First-principles data

compound, symmetry, system, method, result
BaCa3S, Pm-3m, -, PET-OMAD-S (machine-learned potential), bulk modulus B0 29 GPa
NbVO4, Cmmm, +3% (001) biaxial strain, PBEsol, atomic volume 11.1 Å3/atom